RPBE//rev-vdW-DF2 predicts that the reaction Ir(EtCp)(cod)* → Ir(cod)* + (EtCp)* on Ir(211) precovered with 1.1 (EtCp) per nm² (1.82 nm² cell, cod: 1,5-cyclooctadiene) (remark: the layer rearranges into a higher form than its reference, and a lower one may exist; an adsorbate's ring lies on the surface, and has nearly left its metal; the barrier may be far too high, as the path may not begin at the reactant's lowest pose; the search may have missed a lower arrangement of the layer; the path may rise further; only an estimate, as no saddle converged; the reactant is unbound in this method, so this means little) has an activation barrier from the adsorbed reactant of 1.24 eV.
r²SCAN+rVV10 predicts that the reaction O-H* + SiH(NMe2)3 → O-SiH(NMe2)2* + HNMe2 (first ligand exchange) on wurtzite ZnO(10-10), hydroxylated with 3.0 nm⁻² terminal OH, 3.0 nm⁻² bridging OH and 3.0 nm⁻² H2O (1.34 nm² cell) (remark: this method missed its lab check on barriers; a higher saddle may lie on the way; a lower path may exist; the by-product is still bonded) has a reverse barrier (from the adsorbed products) of 0.18 eV.